Simulation summary

[rev-vdW-DF2] sublimation 1/2 Zn2(C6H14NO)2(Et)2(s) → ZnC8H19NO(g) (C6H14NO has SMILES CC([O-])CCN(C)C), molecular solid, P-1, 2 f.u. per primitive cell (remark: this method missed its lab check on differences between like compounds; the volume may be wrong, to judge by measurements): ZPE correction to the sublimation energy = -3.9 kJ mol⁻¹
[transition-state theory on optB88-vdW//r²SCAN+rVV10] clean TiN(100) surface, MoCl5 adsorbed on a full inhibitor layer of benzenethiol (bound by PhSH → C6H5S* + ½ H2; 2.8 per nm²), less one molecule per cell,, 1.78 nm² of surface per supercell (remark: not checked against measurements; the inhibitors move aside, over an unknown barrier; with estimated vibrations): Arrhenius activation energy of molecular desorption at 400 °C = 4.89 eV, log10 of the molecular desorption rate constant in s⁻¹ at 250 °C = -27.9, log10 of the molecular desorption rate constant in s⁻¹ at 400 °C = -17.4, log10 of the molecular desorption rate constant in s⁻¹ at 550 °C = -10.7
[rev-vdW-DF2] subsurface interstitial N under the Al/Sc-terminated Al3Sc(111) surface, the most weakly bound atom of an adsorbed layer of 4.6 N atoms/nm² (4 per cell), with the others left on the surface, most stable site 2.15 to 4.3 Å deep (remark: this method missed its lab check on pure metals): E − E(N on surface) = 0.47 eV
[rev-vdW-DF2] As atom occupying the B lattice site of a freestanding h-BN single layer (remark: depends on the cell's size; a lower bound, as the guest's own compounds aren't counted; not checked against measurements): neutral-state formation energy at B-rich chemical potentials, with solid arsenic as the As source = 3.98 eV, neutral-state formation energy at N-rich chemical potentials, with solid arsenic as the As source = 1.43 eV
[r²SCAN] tetragonal (P42/nmc) phase of HfO2 doped with Mg on 3.12% of cation sites, with 1.56% of the O sites vacant for charge compensation, in-plane cell vectors of the polar phase's (001) plane scaled by -2% biaxial strain, own orientation of lowest energy, one special quasi-random Hf31MgO63 cell (remark: not checked against measurements; the tetragonal cell has distorted in this method): calculated band gap (counting any defect levels) = 4.93 eV
[B2GP-PLYP-D3(BJ)//ωB97X-D3(BJ)] H⁺ fragment ion production via e⁻ + GeHF2 → GeF2 + H⁺ + 2e⁻ in the gas phase (remark: not checked against measurements): E_th (thermochemical, 0 K) = 14.54 eV
[harmonic transition-state theory on r²SCAN+rVV10//rev-vdW-DF2] reaction SiH* → H* + Si* on Si-terminated MnP-type RhSi(011) (axes b < a < c) (remark: the same calculation in rev-vdW-DF2 missed its lab check on barriers): base-10 logarithm of the forward reaction rate constant in s⁻¹ at 200 °C = 9.4, base-10 logarithm of the forward reaction rate constant in s⁻¹ at 300 °C = 10.1, base-10 logarithm of the forward reaction rate constant in s⁻¹ at 400 °C = 10.5, log10 of the site-normalized backward rate constant in s⁻¹ at unit coverages, 300 °C = 8.3
[r²SCAN-D4/SMD//B3LYP-D4] Ge-Sn bond breaking by HF(aq) in GeSn modeled as a Ge(OH)3-SnH3 cluster, 3 additional explicit H₂O, etchant at 1 mol L⁻¹, associative reaction path (remark: this method missed its lab check; the vibrations don't confirm a saddle): ΔG of TS2 vs. separated reactants (Ge–Sn cleavage, 25 °C) = 117.5 kJ mol⁻¹
[harmonic transition-state theory on RPBE//rev-vdW-DF2] reaction Ru(dmbd)(CO)* → Ru(dmbd)* + CO* on Ru(0001), dmbd: 2,3-dimethylbutadiene: base-10 logarithm of the forward reaction rate constant in s⁻¹ at 200 °C = 13.0, base-10 logarithm of the forward reaction rate constant in s⁻¹ at 300 °C = 13.1, base-10 logarithm of the forward reaction rate constant in s⁻¹ at 400 °C = 13.1, log10 of the site-normalized backward rate constant in s⁻¹ at unit coverages, 300 °C = 6.1
[r²SCAN] 4H-silicon carbide, complex of an O-on-C substitution and an O interstitial defect (O_{C}–O_{i}), 4H phase, q = 0, C lattice site with 4 C–Si distances of 1.89 Å: average Bader charge of 4 Si atoms 2.1 Å from the defect center = 2.86 e, average Bader charge of 4 C atoms 3.0 Å from the defect center = -2.70 e, Bader atomic charge at a single Si site (distance to defect centre: 3.1 Å) = 2.72 e, average Bader charge of 8 C atoms 3.2 Å from the defect center = -2.74 e, Bader atomic charge at a single Si site (distance to defect centre: 3.6 Å) = 2.73 e
[HSE] alpha-SnO (P4/nmm), H on O's site (remark: a further charge may be stable; this method missed its lab check): highest stable charge q = 1 e, minimum stable charge state = 0.00 e
[rev-vdW-DF2//r²SCAN+rVV10] OH-terminated a-WO3 (4.1 OH/nm²) as a model for tungsten native oxide, reaction O-H* + Hf(NMe2)4 → O-Hf(NMe2)3* + HNMe2 (Hf(NMe2)4 = tetrakis(dimethylamido)hafnium) at a full inhibitor layer of trimethoxy(propyl)silane (bound by Si(nPr)(OMe)3 + H* → SiC5H13O2* + CH4O; 2.0 per nm²), 1.46 nm² of surface per supercell (remark: not checked against measurements; from a constrained structure, not a true saddle; one patch of a glass that a learned potential made): ΔE_TS (vs. separated reactants) = 0.82 eV, ΔE_TS, inhibited minus uninhibited surface, each at its best site = 1.92 eV
[optB88-vdW//r²SCAN+rVV10] bare W(110) surface, reaction MoCl5 → MoCl4* + Cl* at a full inhibitor layer of tris(dimethylamino)(methyl)silane (bound by SiMe(NMe2)3 → SiC5H15N2* + C2H6N*; 1.3 per nm²), 1.48 nm² of surface per supercell (remark: not checked against measurements; the inhibitors move aside, over an unknown barrier): ΔE_TS (vs. separated reactants) = -2.56 eV, E_TS − E_IS, with the adsorbed state as initial state (IS) = 0.24 eV, ΔE_TS, inhibited minus uninhibited surface, each at its best site = 3.43 eV, E(adsorbed products) − E(separated reactants) = -2.60 eV
[r²SCAN on r²SCAN+rVV10 geometries] a-Al2O3 functionalized with OH at 7.2 groups/nm², O atom (bonded to H and C, and to Al of the surface) of intact adsorbed iPrOH, at a coverage of 0.90/nm² (remark: one small patch, and a learned potential made the glass; the surface is metastable, as it has a lower form): initial-state Bader charge of O (no core hole) = -1.25 e, q_Bader(O) with the core hole (hole charge included) = -0.94 e, adsorbate Bader electron gain in the core-hole state (overstates charge transfer) = 0.11
[r²SCAN+rVV10//rev-vdW-DF2] surface reaction between Zn(C2H5)* and RhCl3* giving Zn(C2H5)Cl* and RhCl2* on rhodium (111) (remark: the same calculation in rev-vdW-DF2 missed its lab check; only an estimate, as no saddle converged; the slab's lower magnetic state isn't used; a reactant or product has no intact minimum): activation energy relative to the separately adsorbed reactants = 0.00 eV
[r²SCAN-D4/SMD//B3LYP-D4] breaking of the Si-C bond by H2O attack on SiF3-CH3 (a molecular model of low-k organosilicate) in aqueous media, alt. to lowest path found, associative mechanism, pure H₂O, 4 additional explicit H₂O (remark: this method missed its lab check): free energy of activation ΔG_act (25 °C, max. rise from reactants or any prior minimum) = 134.2 kJ mol⁻¹